Calculated properties

According to DFT-r2SCAN, Zn3AgBa2 [Fmmm, #69] has an imaginary part of the dielectric constant due to interband transitions at 3 eV of 2.9 and an imaginary part of the dielectric constant due to interband transitions at 5 eV of 3.9.
At the DFT-r2SCAN level, SnZn2La2 [P4/mbm, #127] shows an imaginary part of the dielectric constant due to interband transitions at 0.5 eV of 66, an imaginary part of the dielectric constant due to interband transitions at 0.75 eV of 39, an imaginary part of the dielectric constant due to interband transitions at 1 eV of 33, an imaginary part of the dielectric constant due to interband transitions at 1.25 eV of 29, an imaginary part of the dielectric constant due to interband transitions at 1.5 eV of 31 and an imaginary part of the dielectric constant due to interband transitions at 2 eV of 26.
According to DFT-r2SCAN, AgSeF6 [Fm-3m, #225] has an imaginary part of the dielectric constant due to interband transitions at 3 eV of 0.03 and an imaginary part of the dielectric constant due to interband transitions at 5 eV of 0.25.
At the DFT-r2SCAN level, Ga5Ti2Zr [I4/mmm, #139] shows an imaginary part of the dielectric constant due to interband transitions at 3 eV of 21 and an imaginary part of the dielectric constant due to interband transitions at 5 eV of 14.
At the DFT-r2SCAN level, RuNiCa2Ge2 [P-4m2, #115] shows an imaginary part of the dielectric constant due to interband transitions at 0.5 eV of 26, an imaginary part of the dielectric constant due to interband transitions at 0.75 eV of 21, an imaginary part of the dielectric constant due to interband transitions at 1 eV of 26, an imaginary part of the dielectric constant due to interband transitions at 1.25 eV of 22, an imaginary part of the dielectric constant due to interband transitions at 1.5 eV of 25 and an imaginary part of the dielectric constant due to interband transitions at 2 eV of 14.
According to DFT-r2SCAN, PdCo2Zr8 [C2/m, #12] has an imaginary part of the dielectric constant due to interband transitions at 0.5 eV of 69, an imaginary part of the dielectric constant due to interband transitions at 0.75 eV of 56, an imaginary part of the dielectric constant due to interband transitions at 1 eV of 45, an imaginary part of the dielectric constant due to interband transitions at 1.25 eV of 39, an imaginary part of the dielectric constant due to interband transitions at 1.5 eV of 32 and an imaginary part of the dielectric constant due to interband transitions at 2 eV of 22.
According to DFT-r2SCAN, Al2Pd3NiLa2 [P3m1, #156] has an imaginary part of the dielectric constant due to interband transitions at 0.5 eV of 82, an imaginary part of the dielectric constant due to interband transitions at 0.75 eV of 42, an imaginary part of the dielectric constant due to interband transitions at 1 eV of 25, an imaginary part of the dielectric constant due to interband transitions at 1.25 eV of 14, an imaginary part of the dielectric constant due to interband transitions at 1.5 eV of 12 and an imaginary part of the dielectric constant due to interband transitions at 2 eV of 13.
According to DFT-r2SCAN, CaPtAs [I41md] has an imaginary part of the dielectric constant due to interband transitions at 3 eV of 7.7 and an imaginary part of the dielectric constant due to interband transitions at 5 eV of 5.8.
At the DFT-r2SCAN level, AlIrCoFe [F-43m, #216] shows an imaginary part of the dielectric constant due to interband transitions at 0.5 eV of 26, an imaginary part of the dielectric constant due to interband transitions at 0.75 eV of 13, an imaginary part of the dielectric constant due to interband transitions at 1 eV of 11, an imaginary part of the dielectric constant due to interband transitions at 1.25 eV of 5.1, an imaginary part of the dielectric constant due to interband transitions at 1.5 eV of 8.5 and an imaginary part of the dielectric constant due to interband transitions at 2 eV of 25.
At the DFT-r2SCAN level, AlMn2B2 [P4/mbm, #127] shows an imaginary part of the dielectric constant due to interband transitions at 3 eV of 13 and an imaginary part of the dielectric constant due to interband transitions at 5 eV of 13.
According to r²SCAN+rVV10, BaCaIr2Si2 [P4mm] has an imaginary part of the dielectric constant due to interband transitions at 3 eV of 7.6 and an imaginary part of the dielectric constant due to interband transitions at 5 eV of 5.4.
At the DFT-r2SCAN level, NiSi4P4 [P1, #1] shows an imaginary part of the dielectric constant due to interband transitions at 0.5 eV of 8.3, an imaginary part of the dielectric constant due to interband transitions at 0.75 eV of 9.9, an imaginary part of the dielectric constant due to interband transitions at 1 eV of 8.8, an imaginary part of the dielectric constant due to interband transitions at 1.25 eV of 7.5, an imaginary part of the dielectric constant due to interband transitions at 1.5 eV of 7.5 and an imaginary part of the dielectric constant due to interband transitions at 2 eV of 9.7.
At the DFT-r2SCAN level, ZrNbSi [I4/mmm] shows an imaginary part of the dielectric constant due to interband transitions at 0.5 eV of 46, an imaginary part of the dielectric constant due to interband transitions at 0.75 eV of 36, an imaginary part of the dielectric constant due to interband transitions at 1 eV of 34, an imaginary part of the dielectric constant due to interband transitions at 1.25 eV of 31, an imaginary part of the dielectric constant due to interband transitions at 1.5 eV of 28 and an imaginary part of the dielectric constant due to interband transitions at 2 eV of 25.
According to DFT-r2SCAN, Nb2BP [P63/mmc, #194] has an imaginary part of the dielectric constant due to interband transitions at 0.5 eV of 35, an imaginary part of the dielectric constant due to interband transitions at 0.75 eV of 36, an imaginary part of the dielectric constant due to interband transitions at 1 eV of 32, an imaginary part of the dielectric constant due to interband transitions at 1.25 eV of 31, an imaginary part of the dielectric constant due to interband transitions at 1.5 eV of 28 and an imaginary part of the dielectric constant due to interband transitions at 2 eV of 15.
At the DFT-r2SCAN level, WNbTa [C2/m, #12] shows an imaginary part of the dielectric constant due to interband transitions at 3 eV of 20 and an imaginary part of the dielectric constant due to interband transitions at 5 eV of 21.
At the DFT-r2SCAN level, GaAg4Ca [F-43m, #216] shows an imaginary part of the dielectric constant due to interband transitions at 3 eV of 6.3 and an imaginary part of the dielectric constant due to interband transitions at 5 eV of 2.8.